{"formula": "the first transition state in the aqueous cleavage of the Si-N bond of SiF3-NHSi(CH3)3 (a cluster model of SiCN) by OH⁻", "case": "3 further explicit waters, etchant at 1 mol/L, associative path; at this point: Si-O forms and H transfer", "xc": "ωB97M-V/SMD//B3LYP-D4", "WBI(Si–N_leaving)": 0.90, "IAO partial charge of the central Si [e]": 2.02, "partial charge on the leaving nitrogen from intrinsic atomic orbital analysis [e]": -1.21, "Si-O Wiberg bond order (forming bond)": 0.11}
{"formula": "second intermediate in the aqueous cleavage of the Si-N bond of Si(OSiH3)2(NH2)-NHSiH3 (a cluster model of silicon oxynitride) by two HF", "case": "3 further explicit waters, etchant at 1 mol/L, its parts already together, associative path; at this point: adduct", "xc": "ωB97M-V/SMD//B3LYP-D4", "WBI(Si–N_leaving)": 0.56, "IAO partial charge of the central Si [e]": 1.87, "partial charge on the leaving nitrogen from intrinsic atomic orbital analysis [e]": -0.98, "Wiberg bond index of the newly formed Si–F bond": 0.48}
{"formula": "second TS in the F⁻ cleavage of the Si-N bond of Si(NH2)3-NH2 in water (cluster model of Si₃N₄)", "case": "1 further explicit water, etchant at 1 mol/L, associative path; at this point: H transfer", "xc": "ωB97M-V/SMD//B3LYP-D4", "WBI(Si–N_leaving)": 0.50, "IAO partial charge of the central Si [e]": 1.74, "partial charge on the leaving nitrogen from intrinsic atomic orbital analysis [e]": -0.89}
{"formula": "the second transition state in the aqueous cleavage of the Si-N bond of Si(CH3)(OH)2-NHSiH3 (a cluster model of SiCN) by OH⁻ with N(CH3)4⁺", "case": "3 further explicit waters, etchant at 1 mol/L, its parts already together, associative path; at this point: Si-N breaks and H transfer", "xc": "ωB97M-V/SMD//B3LYP-D4", "WBI(Si–N_leaving)": 0.47, "IAO partial charge of the central Si [e]": 1.73, "partial charge on the leaving nitrogen from intrinsic atomic orbital analysis [e]": -1.06}
{"formula": "second intermediate in the aqueous cleavage of the Si-N bond of Si(OSiH3)(NH2)2-NHSiH3 (a cluster model of silicon oxynitride) by H2F3⁻", "case": "3 further explicit waters, etchant at 1 mol/L, associative path; at this point: adduct", "xc": "ωB97M-V/SMD//B3LYP-D4", "WBI(Si–N_leaving)": 0.82, "IAO partial charge of the central Si [e]": 1.83, "partial charge on the leaving nitrogen from intrinsic atomic orbital analysis [e]": -1.17, "Wiberg bond index of the newly formed Si–F bond": 0.48}
{"formula": "second transition state in the aqueous cleavage of the Si-N bond of SiF3-NHSiF3 (a cluster model of silicon nitride) by water", "case": "3 further explicit waters, in pure water, associative path; at this point: H transfer", "xc": "ωB97M-V/SMD//B3LYP-D4", "WBI(Si–N_leaving)": 0.71, "IAO partial charge of the central Si [e]": 2.00, "partial charge on the leaving nitrogen from intrinsic atomic orbital analysis [e]": -1.23}
{"formula": "the first transition state in the aqueous cleavage of the Si-N bond of Si(OPO(OH)2)(OH)2-NHSiH3 (a cluster model of nitride in phosphoric acid) by H3PO4 with H3O⁺", "case": "3 further explicit waters, etchant at 1 mol/L, its parts already together, associative path; at this point: Si-O forms and H transfer", "xc": "ωB97M-V/SMD//B3LYP-D4", "WBI(Si–N_leaving)": 0.53, "IAO partial charge of the central Si [e]": 1.90, "partial charge on the leaving nitrogen from intrinsic atomic orbital analysis [e]": -0.94, "Si-O Wiberg bond order (forming bond)": 0.14}
{"formula": "first reaction intermediate as H3O⁺ in aqueous solution hydrolyses the Si-N bond of Si(NH2)3-NH2 (a Si₃N₄ cluster model)", "case": "6 further explicit waters, etchant at 1 mol/L, associative path; at this point: adduct", "xc": "ωB97M-V/SMD//B3LYP-D4", "WBI(Si–N_leaving)": 0.46, "IAO partial charge of the central Si [e]": 1.72, "partial charge on the leaving nitrogen from intrinsic atomic orbital analysis [e]": -0.77, "Wiberg bond index of the newly formed Si–O bond": 0.42}